Cleavage fracture on (001) planes in MoSi2 (space group #139) (C11b, Si termination on both faces, layer spacing 1.33 Å at the cleavage plane) was studied in r²SCAN (remark: not checked against measurements), where its relaxed W_sep (1×1 cell, total for the two surfaces) equals 4.92 J m-2, its unrelaxed cleavage energy (total for both faces) equals 5.03 J m-2, its ideal cleavage strength (rigid separation) equals 35.5 GPa, its critical opening δ_c at peak cohesive stress equals 0.6 Å and its unrelaxed cleavage energy per broken bond equals 0.54 eV.
a-In-Ga-Zn-O (In:Ga:Zn = 5:1:3) containing an O_i defect (at a site where it rests at charge 0 as a peroxide ion, with O bonded to In at 2.17 Å, In at 2.21 Å, and O bonded to Zn at 2.00 Å, Zn at 2.07 Å, Zn at 2.19 Å, Fermi level at the conduction band minimum, against ½O2) was studied in HISS (remark: a learned potential made the glass; not checked against measurements, and a related check on crystals missed; one site in one model), where its formation energy in charge state 0 equals 0.83 eV and its formation energy in charge state -2 equals -1.87 eV.
Within RPBE on rescaled rev-vdW-DF2 geometries, one S dopant at a first-layer Pd lattice site of the Pd(100) slab (S moves off-site on relaxation) (remark: the same calculation in rev-vdW-DF2 missed its lab check on pure metals) is found to have a formation energy of substitutional S on the Pd site relative to H2S(g) − H2(g) and Pd(s) of -1.04 eV and an E_seg (vs. equivalent site 3.9 Å deep, negative when this site is preferred) of -1.48 eV.
The reaction Si-N + NH3 → Si-NH2 + H-N of one molecule with one Si-N bond in hydrogenated amorphous silicon carbonitride (a-SiCN:H, 21 at.% H, Si46N32C26H28 cell) (attack at Si bearing 2 N and 2 C, one 1.86 Å bond chosen as representative, leaving N attached to 3 Si with its other bonds 117° and 128° from it) was studied in rev-vdW-DF2 on r2SCAN+rVV10 geometries (remark: barely checked against measurements; the glass is a bond-switching model; this glass's gap and easiest reactions may be those of defects; probably about 0.2 eV too low, to judge by coupled cluster on molecules; a higher saddle may lie on the way; counted from a lower form of the glass), where its E(TS) − E(free molecule) − E(empty glass) equals 2.58 eV.
Within transition-state theory on r2SCAN+rVV10, the reaction BuSH → C4H9S* + H* (by C-H scission; BuSH = butanethiol) on clean NiSi(010) (Pnma setting, b the shortest axis) (lateral cell area 1.13 nm², under 10 Pa of gas) (remark: this method missed its lab check on sticking probabilities; the slab has a lower form; with estimated vibrations) is found to have a log10 of the pre-exponential factor for the reaction from the adsorbed state in s⁻¹ at 250 °C of 12.7 and a lg(k/s⁻¹) for the reaction starting from the adsorbed state, 250 °C of 3.0.
a freestanding (100)-oriented rutile SnO2 (P42/mnm) film 6 cation layers thick (1 adsorbed NH3 per face in a 2×1 cell (30 Å²)) was studied in r2SCAN+rVV10 (remark: not checked against measurements), where its cation interlayer distance d_1,2, counted from the surface and averaged over the two sides of the slab equals 2.401 Å, its cation interlayer distance d_2,3, counted from the surface and averaged over the two sides of the slab equals 2.373 Å and its cation interlayer distance d_3,4, counted from the surface and averaged over the two sides of the slab equals 2.372 Å.
Within r²SCAN, an O atom (bonded to 1 Ga and 3 Zn; 3.85 Å from the defect) at interstitial H (charge -1; as a hydroxyl; nearest metals Zn at 2.6 Å, Zn at 2.6 Å, Zn at 2.6 Å, Zn at 2.7 Å and Zn at 2.7 Å) in amorphous Ga-Zn oxide (Ga:Zn = 2:1) (remark: such values missed their lab check; a learned potential made the glass; metals trap two of the electrons, and in HSE06 such forms are almost never as stable as charge +1; includes a lasting rearrangement of the glass) is found to have a C_Q(¹⁷O) of 3.88 MHz and an electric field gradient asymmetry parameter of 0.71.
Within rev-vdW-DF2 with HSE06 band edges, Mo on B's site in cubic BAs (space group F-43m) (with the pure elements as reservoirs) (remark: not checked against measurements) is found to have a formation energy with the Fermi level at midgap of 4.71 eV and an energetically most favorable charge state, Fermi level halfway between VBM and CBM of 0.00 e.
Within harmonic transition-state theory on r2SCAN+rVV10//rev-vdW-DF2, the reaction AlBrI3* → AlBrI2* + I* on Al-terminated Al3Ta(110) (remark: the same calculation in rev-vdW-DF2 missed its lab check on barriers; an earlier saddle may be higher) is found to have a log10 k_b (s⁻¹ per site, unit coverages) at 300 °C of 4.4.
an unsupported (111) nanosheet comprising 5 cationic layers of orthorhombic Pca21-HfO2 (polar axis c, with 1 × (O²⁻ added on the positive face and O²⁻ taken off on the negative face) per 45 Å² cell) was studied in r2SCAN+rVV10 (remark: not checked against measurements), where its polar displacement in the middle of the film as a fraction of the bulk value, along the bulk displacement direction equals 180 %, its in-plane cation–anion polar displacement magnitude δ_∥ at the film center equals 0.409 Å and its cation off-centering with respect to the anion sublattice in the middle of the film, toward the positive face equals 0.317 Å.
the gas-phase dissociative ionization e⁻ + SiH2(OiPr) → SiH2 + OiPr⁺ (rearranged) + 2 e⁻ was studied in CCSD(T)//ωB97X-D3(BJ) (remark: not checked against measurements), where its thermochemical onset at 0 K equals 9.47 eV.
Within transition-state theory on ωB97M-V//r2SCAN+rVV10, bis(2,4-dimethylpentadienyl)ruthenium adsorbed on a full inhibitor layer of acetic acid (bound by AcOH + NH2* → C2H3O2* + NH3; 4.3 per nm²), less one molecule per cell, on amorphous Si3N4 with 4.3 NH2 and 4.3 NH per nm² (1.16 nm² cell) (remark: not checked against measurements; one patch of a glass that a learned potential made; the slab has a lower form; with estimated vibrations) is found to have an E_a(molecular desorption, 250 °C) in the Arrhenius rate law of 0.95 eV, a common logarithm of k_des in s⁻¹ for the molecularly adsorbed species leaving intact at 150 °C of 7.6, a common logarithm of k_des in s⁻¹ for the molecularly adsorbed species leaving intact at 250 °C of 9.8 and a common logarithm of k_des in s⁻¹ for the molecularly adsorbed species leaving intact at 350 °C of 11.2.
Ge-H bond cleavage in Ge(SiH3)2(OH)-H (SiGe cluster model) by aqueous OH⁻ (3 additional explicit water molecules, 1 M etchant, associative mechanism) was studied in PBE0-D3(BJ)/SMD//B3LYP-D4 (remark: this method missed its lab check), where its ΔG(separated reactants → reactant complex) at 25 °C equals 7.0 kJ mol⁻¹, its free energy of TS1 (Ge–O formation with H transfer) relative to the isolated reactants at 25 °C equals 36.1 kJ mol⁻¹, its free-energy difference at 25 °C (first intermediate, an adduct, minus separated reactants) equals 36.3 kJ mol⁻¹, its ΔG(IM2) relative to isolated reactants (bond cleaved, new group on central atom, T = 25 °C) equals 88.9 kJ mol⁻¹, its G(TS3, H transfer) − G(isolated reactants) at 25 °C equals 87.4 kJ mol⁻¹ and its relative free energy of the product complex (PC) at 25 °C, with the sum of the isolated reactants set to zero equals 9.8 kJ mol⁻¹.
InBr⁺ formation from gas-phase InClBr (e⁻ + InClBr → InBr⁺ + Cl + 2e⁻) was studied in B2GP-PLYP-D3(BJ)//ωB97X-D3(BJ) (remark: not checked against measurements), where its thermochemical onset at 0 K equals 11.04 eV.
the reaction of adsorbed CH3CH2OH with adsorbed F to give adsorbed CH3CH2O and adsorbed HF on Mo(110) pre-covered with 10.7 F atoms per nm² (simulation cell of 1.12 nm² in the surface plane) was studied in harmonic transition-state theory on optB88-vdW//rev-vdW-DF2 (remark: the same calculation in rev-vdW-DF2 missed its lab check on clean surfaces' barriers; an adsorbed state may be short-lived; the layer has a lower arrangement that the search missed), where its log10 k_b (s⁻¹ per site, unit coverages) at 300 °C equals 7.4.
Within binary-encounter-Bethe (BEB) theory on Hartree-Fock orbitals with an ωB97M-V threshold, gaseous Mg(EtCp) (name: (ethylcyclopentadienyl)magnesium) (remark: not checked against measurements) is found to have a total electron-impact ionization cross section at 8 eV of 0.635 Å², a total electron-impact ionization cross section at 10 eV of 1.96 Å², a total electron-impact ionization cross section at 12 eV of 3.31 Å², a total electron-impact ionization cross section at 15 eV of 5.25 Å², a total electron-impact ionization cross section at 20 eV of 9.17 Å² and a total electron-impact ionization cross section at 30 eV of 14.6 Å².
Within r2SCAN+rVV10, the reaction butanal → C4H7O* + H* (as an enolate) on hydroxylated m-ZrO2(-111) with 4.5 bridging OH/nm² (lateral cell area: 1.33 nm²) is found to have a length of the new H-O bond in the product of 1.00 Å and a length of the new O-Zr bond in the product of 2.06 Å.
Within GGA-PBEsol, carbon incorporated on the arsenic sublattice in GaAs (defect charge of -1) is found to have a C–Ga interatomic distance (4 closest Ga neighbours) of 2.06 Å and a spring constant along the C–Ga axis for each of the 4 nearest Ga atoms of 6.7 eV/Å².
Within r²SCAN, AlN:B (25 cat%), layered hexagonal structure with the layers fixed flat (zero stress, one Al36B12N48 special quasirandom structure (SQS)) (remark: not checked against measurements) is found to have an energy referenced to the wurtzite polymorph of 287.8 meV per formula unit.
Within RPBE, hexagonal WC (space group #187) is found to have a lattice parameter along the a axis of 2.934 Å and a c of 2.857 Å. In the lab, WC (P-6m2) shows a = 2.906, c = 2.838 Å (hexagonal, X-ray diffraction).
Bis(ethylcyclopentadienyl)ruthenium adsorbed on a full inhibitor layer of butanethiol (bound by BuSH → C4H9S* + ½ H2; 5.6 per nm²), less one molecule per cell, on clean TiN(100) surface (lateral cell area: 1.78 nm²) was studied in transition-state theory on rev-vdW-DF2//r2SCAN+rVV10 (remark: not checked against measurements; the reference layer relaxed to a lower form; with estimated vibrations), where its common logarithm of k_des in s⁻¹ for the molecularly adsorbed species leaving intact at 150 °C equals 12.9.
Within r2SCAN+rVV10, BF3 on the siloxane-terminated α-quartz SiO2(0001) surface (associative (non-dissociative) adsorption at 0.70 nm⁻²) is found to have a shortest non-bonded adsorbate B to surface O distance of 2.49 Å and a largest change in d(B–F) from the free to the adsorbed molecule of 0.005 Å.
ZrAl3 (space group #139) (ZrAl3-type (D0_23), 0.2 at.% Zr-rich) was studied in r2SCAN + transition-state theory with r2SCAN vibrations (remark: this method missed its lab check on diffusion in compounds; a lower path may exist), where its E_a of Al net-transport diffusivity (not tracer) at 300 °C, ∥ c equals 2.33 eV, its base-10 logarithm of the net-transport diffusion coefficient of aluminum along [001], as distinct from its tracer value, in cm²/s at 100 °C equals -33.7, its base-10 logarithm of the net-transport diffusion coefficient of aluminum along [001], as distinct from its tracer value, in cm²/s at 300 °C equals -22.7, its base-10 logarithm of the net-transport diffusion coefficient of aluminum along [001], as distinct from its tracer value, in cm²/s at 400 °C equals -19.7, its c-axis diffusion prefactor D_0 for net mass transport of Al (non-tracer) equals 0.006 cm²/s and its c-axis diffusion activation volume of Al for net transport, not tracer diffusion equals 0.90 atomic volumes.
Within r²SCAN, an O atom (bonded to 2 Ga and 1 Zn; 2.84 Å from the defect) at interstitial H (charge -1; as H on metal; nearest metals Ga at 1.6 Å, Ga at 3.3 Å, Zn at 3.5 Å, Zn at 3.5 Å and Ga at 3.6 Å) in low-density a-InGaZnO4 (ρ = 4.75 g/cm³) (remark: such values missed their lab check; a learned potential made the glass; usually not the lowest form at this charge; includes a lasting rearrangement of the glass) is found to have a C_Q(¹⁷O) of 5.45 MHz and an electric field gradient asymmetry parameter of 0.34.